Computed values

At the r²SCAN level, a substrate-free layer, 1.11 nm thick, parallel to the (001) plane of orthorhombic nickel monosilicide in Pnma (16 atomic planes, both surfaces ending in Si 0.59 Å above the adjacent Ni plane as cut, ordered Cl overlayer adsorbed on the upper surface at a coverage of 5.9 atoms nm⁻²) (remark: not checked against measurements) shows an adsorption energy per Cl atom (against ½ Cl2, negative if bound, without zero-point energy) of -2.44 eV.